First-principles data

RuIr intermetallic (space group P-6m2, No. 187) (biaxial ε<sub>∥</sub> = +0.5%, (10-10) plane) was studied in GGA-PBE, where its density of states within about 0.2 eV of the Fermi level equals 0.944 states/eV per atom, its mean Fermi velocity equals 5.278 10⁵ m/s, its energy relative to the unstrained cell equals 1.458 meV/atom and its mean in-plane stress, positive in tension equals 3.386 GPa.

AuGaSTe (space group Fmmm, No. 69) (in the InGaSTe lattice) was studied in GGA-PBEsol, where its density of states within about 0.2 eV of the Fermi level equals 1.024 states/eV per atom.